formula  functional  result
Pm-3m MgPd(111) on P-3m1 CaZn2P2(0001)  r²SCAN+rVV10  shortest interatomic distance across the interface 2.38 Å; dipole potential step across the interface -0.107 eV
BaSe (100) (Fm-3m)/Cu2ZnSnS4 (001) (I-4) interface, lattice match 2  r²SCAN+rVV10  shortest interatomic distance across the interface 2.36 Å
Mo (110) (Im-3m)/NaO (10-10) (P-62m) interface  r²SCAN+rVV10  shortest interatomic distance across the interface 2.06 Å; dipole potential step across the interface 2.27 eV
Co (100) (Fm-3m)/BaCO3 (101) (Pnma) interface  r²SCAN+rVV10  shortest interatomic distance across the interface 2.12 Å; dipole potential step across the interface 1.71 eV